gaseous FeCp, name: (cyclopentadienyl)iron by ωB97M-V//ωB97X-D3(BJ) (remark: a ground state's spin is unsure) => energy of the relaxed cation relative to the cation at the neutral geometry -0.16 eV, energy change of the anion on relaxation from the neutral geometry -0.06 eV
4H-SiC(0001), with one H on each top Si atom, after adsorbing 2.0 O per nm², reaction H2O(g) → O(surface) + H2(g), 0.98 nm² surface cell by RPBE//r²SCAN+rVV10 (remark: r2SCAN+rVV10 missed its lab check on metals; a rebuilt layer, which a real surface needn't reach; on the hexagonally stacked one of this polytype's two terraces) => integral reaction energy at this coverage, averaged from zero coverage -0.65 eV
ZrO2(-111) (monoclinic, clean surface), ordered monolayer of the amine C8H19N (R-NH2 → RNH2*, R = octyl) by BEEF-vdW on rev-vdW-DF2 geometries (remark: not checked against measurements; a small difference, which magnifies errors) => differential reaction energy per molecule from 2.25 to 4.51 molecules/nm² (negative = favorable) -0.7 eV
the reaction Al(CH3CH(CH2)CH3)3Br* + TiBr3* → Al(CH3CH(CH2)CH3)2Br* + Ti(CH3CH(CH2)CH3)Br3* on Al-terminated Al3Ti(110) by RPBE//rev-vdW-DF2 (remark: the program warned about an electronic state) => activation energy relative to the separately adsorbed reactants 0.91 eV
the gas-phase reaction Bi(SiMe3)3 → Bi(SiMe3)2 + SiMe3 by a collision-limit estimate on ωB97M-V//PBE0-D3(BJ) (remark: not checked against measurements) => log10 of the upper-bound first-order rate constant (s⁻¹) in the high-pressure limit at 200 °C -6.2, log10 of the upper-bound first-order rate constant (s⁻¹) in the high-pressure limit at 300 °C -1.5, log10 of the upper-bound first-order rate constant (s⁻¹) in the high-pressure limit at 400 °C 1.7
one Mo atom on free-standing monolayer h-BN with a single B vacancy, at 4% biaxial tension, adatom binding site, substrate supercell of 71 atoms by HSE06+rVV10 on r²SCAN+rVV10 geometries => HOMO energy relative to the vacuum level on the atom's side -5.14 eV, LUMO energy relative to the vacuum level on the atom's side -1.81 eV
amorphous InGaZnO4 of low density (5.24 g/cm³), In atom (bonded to 5 O; 2.63 Å from the defect) at an O vacancy (charge +2; the missing O was bonded to 1 In and 2 Ga; nearest metals Ga at 1.9 Å, Ga at 2.0 Å, In at 2.6 Å, In at 3.0 Å and Zn at 3.5 Å) by HSE06 on r²SCAN geometries (remark: such values missed their lab check, which had only other elements; a learned potential made the glass) => C_Q(¹¹⁵In) 167 MHz
OH- and NH-terminated β-Si3N4(0001) (6.0 OH/nm², 6.0 NH/nm²), H2 adsorbed on a full inhibitor layer of bis(dimethylamino)dimethylsilane (bound by SiMe2(NMe2)2 + H* → SiC4H12N* + C2H7N; 2.0 per nm²), 1.50 nm² supercell by ωB97M-V//r²SCAN+rVV10 (remark: r2SCAN+rVV10 missed its lab check on layers' densities and losses; the slab has a lower form) => energy of molecular adsorption, with negative values meaning bound -0.04 eV
O-deficient, Al-doped monoclinic Hf0.5Zr0.5O2 (P21/c), 6.25% of cation sites holding Al and 1.56% of O sites empty for charge neutrality, lattice-matched to the polar phase's (111) plane under +1% biaxial strain, own minimum-energy orientation, cation disorder from a single Hf15Zr15Al2O63 SQS by DFT-PBEsol (remark: not checked against measurements; the monoclinic phase is strongly distorted; linear only in small fields) => orientationally averaged static dielectric constant, clamped cell 32.8, clamped static ε⊥, with the long axis at approx. 55° and the twofold axis at approx. 55° to the film normal and the normal within its acute angle 25.0, lowest principal clamped static permittivity ε^S 18.6, intermediate principal static dielectric constant at constant strain 26.5, highest principal static k value at fixed strain 53.2
dried a-SiO2 substrate with strained Si exposed at the surface and free OH at 1.4 groups/nm², MoOCl4 adsorbed, 1.45 nm² supercell by ωB97M-V//r²SCAN+rVV10 (remark: not checked against measurements; one patch of a glass that a learned potential made; the slab has a lower form) => energy of molecular adsorption, with negative values meaning bound -0.88 eV
OH⁻-induced splitting of the Si–N bond of the water-solvated silicon nitride cluster Si(NH2)2(OH)-NHSiH3, with 3 extra explicit water molecules and 1 M etchant, via an associative route by ωB97M-V/C-PCM//B3LYP-D4 (remark: this method missed its lab check; in ωB97M-V/SMD it lies below a neighboring minimum, so is no barrier from that side) => ΔG(TS3, Si–N cleavage) vs. separated reactants at 25 °C 60.0 kJ/mol
Ir(111) with adsorbed WOCl4 and no other surface species or termination layer, associative (non-dissociative) adsorption at 0.98 nm⁻² by rev-vdW-DF2 (remark: the same calculation in r2SCAN+rVV10 missed its lab check; partly dissociated, with a bond stretched by over 18%; at best metastable, as a reacted form is lower in r2SCAN+rVV10) => adsorption energy, negative when adsorption is favourable -2.42 eV
bare Cu(111) slab, surface Cu atom (bonded to 9 Cu, and to 2 Si of the adsorbate; 0.1 Å above the adsorbate-free surface's top heavy atom; one of 2 alike) beside intact adsorbed Si3H8, adsorbate coverage of 1.14 per nm² by r²SCAN+rVV10 (remark: partly dissociated, with a bond stretched by over 18%) => shortest Cu–Cu bond length 2.50 Å, Cu-Cu bond length (max) 2.66 Å, distance from Cu to the nearest Si atom of the adsorbate 2.30 Å, d_max(Cu–Si_ads) 2.36 Å
fragmentation of Ru(CH3C(CH2)CH3)Cl3 into RuCl3 and CH3C(CH2)CH3 (all adsorbed) on the aluminum-terminated (100) facet of RuAl by rev-vdW-DF2 (remark: this method missed its lab check; only an estimate, as no saddle converged) => forward barrier Ea,fwd, referenced to the adsorbed reactant 1.20 eV
adsorbate-free Pt(111) surface, ordered monolayer of the thiol C11H24S (R-SH → RS* + ½ H2, R = undecyl), grafting density 5 molecules/nm², 1 per simulation cell by optB88-vdW on rev-vdW-DF2 geometries (remark: not checked against measurements; noisy by about 0.05 eV) => work function Φ of the uncoated substrate 5.99 eV
amorphous Ga2O3, H atom (neighbours Ga at 1.69 Å (which has 3 O), Ga at 1.87 Å (4 O); nearest O at 2.40 and 2.47 Å; H at 2.22 Å) at an O vacancy holding two H (charge 0; as two H on metals; the missing O was bonded to 3 Ga; nearest metals Ga at 1.6 Å, Ga at 1.8 Å, Ga at 2.7 Å, Ga at 2.8 Å and Ga at 3.4 Å) by DFT-r2SCAN (remark: such values missed their lab check, which had only other elements; a learned potential made the glass) => ²H NMR quadrupolar coupling parameter C_Q 0.055 MHz, quadrupole asymmetry parameter η 0.20
H-covered Si(001)-2×1, reaction AsH3(g) + H* → AsH2* + H2(g) (exchange with a surface group; the two bonds swap partners) at a surface Ge atom next to Si, 2.36 nm² cell by RPBE//r²SCAN+rVV10 (remark: not checked against measurements) => activation energy from the adsorbed state 1.71 eV, ETS − E(separated reactants) 1.87 eV, backward barrier from the adsorbed products 2.13 eV, overall activation energy, largest rise from any state to a later one, with desorption included 1.87 eV
Nb5Ga13 (Cmmm, No. 65), r²SCAN geometry, c < a < b setting by DFT-HSE06 => average Fermi velocity 5.26 ×10⁵ m/s
bare α-Al2O3(0001), ordered monolayer of the amine C12H27N (R-NH2 → RNH2*, R = dodecyl) by rev-vdW-DF2 (remark: not checked against measurements; a small difference, which magnifies errors) => differential reaction energy per molecule from 2.56 to 3.41 molecules/nm² (negative = favorable) -2.3 eV, differential reaction energy per molecule from 3.41 to 5.11 molecules/nm² (negative = favorable) -1.7 eV
a-Al3O3N, one H2 molecule, most stable site in a single supercell, center 2.27 Å from the nearest unperturbed host atom, shortest guest–host distance d(H–O) = 2.07 Å by PBE0-D3(BJ) on r²SCAN+rVV10 geometries (remark: not checked against measurements; a learned potential made the glass; for the intact gas, which may also react with the glass) => solution energy E_sol (gas-phase reference, negative = bound) 0.33 eV
the aqueous cleavage of the Si-Si bond of Si(BH3⁻)(SiH3)(OH)-SiH3 (a cluster model of silicon with boron) by F⁻, 3 further explicit waters, etchant at 1 mol/L, direct path with no adduct by ωB97M-V/SMD//B3LYP-D4 (remark: this method missed its lab check; continuum solvation is poor at so high a charge) => Gibbs free energy of the reactant complex relative to the separated reactants at 25 °C 24.2 kJ/mol, G(TS1) − G(separated reactants) for Si-F formation and Si-Si cleavage at 25 °C 78.4 kJ/mol, Gibbs free energy of the intermediate (bond cleaved, new group on the central atom) relative to the separated reactants at 25 °C 48.7 kJ/mol, ΔG(separated reactants → TS2) at 25 °C (H transfer) 59.8 kJ/mol, Gibbs free energy of the product complex relative to the separated reactants at 25 °C -41.4 kJ/mol
bare Ru(0001) slab, O atom (in C5O5W; bonded to C, and to Ru of the surface; O-C 1.21 Å, O-surface Ru 2.28 Å) of reacted W(CO)6 (split into C5O5W (on Ru) and CO (on Ru)), adsorbate coverage of 0.99 per nm² by r²SCAN+rVV10 (remark: other products may be lower) => vertical distance above the highest heavy atom of the adsorbate-free surface 2.2 Å
(0001) surface of AlN with three quarters of the outermost aluminum atoms bonded to NH2 and the remainder to NH3, band of the rock of NH2 bonded to Al (mixed with the wag of NH2 bonded to Al; rock of NH3 bonded to Al; the highest in wavenumber of 3 such; 5 modes per cell), cell area 1.0 nm² by rev-vdW-DF2 (remark: not checked against measurements; the slab has an unscreened polarization field) => IR intensity per cell from the dynamic dipole normal to the surface 24 km/mol
regular Si-Si bond with added 2 F near the interface of Si4O5N2 on Si(001), 1.0 angstroms inside the silicon from interface 1 by DFT-HSE06 (remark: one site in one model; not checked against measurements) => binding energy (positive if bound) relative to 2 separate atoms of interstitial F 5.3 Å into the Si (Fermi level at the VBM of Si) 2.32 eV, binding energy (positive if bound) relative to 2 separate atoms of interstitial F 5.3 Å into the Si (Fermi level at mid-gap of Si) 3.44 eV, binding energy (positive if bound) relative to 2 separate atoms of interstitial F 5.3 Å into the Si (Fermi level at the CBM of Si) 3.73 eV